Simulation summary

splitting of a free ZnClBr molecule into neutral ZnBr and Cl fragments / r²SCAN-D4//ωB97X-D3(BJ) (remark: not checked against measurements) / bond dissociation energy at 0 K: 4.33 eV
free-standing rutile (P42/mnm) TiO2(100) slab with 6 cation layers, 2×2 slab, coverage of 3 HF per 54 Å² on each face / one-shot HSE06 on r²SCAN+rVV10 orbitals and geometries (remark: not checked against measurements; sensitive to the arrangement of H; one-shot gaps come out too wide in this compound; the k-mesh can miss a band edge) / electron affinity (mean of both faces): 4.44 eV / calculated band gap (counting any surface states): 4.1 eV
InAs (F-43m) with S on 1.56% of the As sites (2.8×10²⁰ cm⁻³), periodic array of neutral dopants, at the undoped r2SCAN+rVV10 lattice, no spin-orbit coupling / LAK on r²SCAN geometries (remark: not checked against measurements) / band velocity relative to the undoped band's (corrected for the array's band folding, at the Fermi surface): 0.96 / spectral weight kept by the unfolded band (at the Fermi surface): 94 % / share of the band on S (at the Fermi surface): 2.6 % / share of the band on the replaced atom before doping (at the Fermi surface): 0.6 %
hydroxylated MgO(111), with 13.1 bridging OH per nm², band of the bend of OH bonded to three Mg and Mo (the higher in wavenumber of 2 such; one mode per cell) at the reacting site after the step O-H* + MoO2Cl2 → O-MoO2Cl* + HCl, 0.9 nm² per periodic cell / r²SCAN+rVV10 (remark: such values missed their lab check in r2SCAN+rVV10; the product may have lower forms) / harmonic wavenumber: 857 cm-1 / harmonic wavenumber with D in place of H: 612 cm-1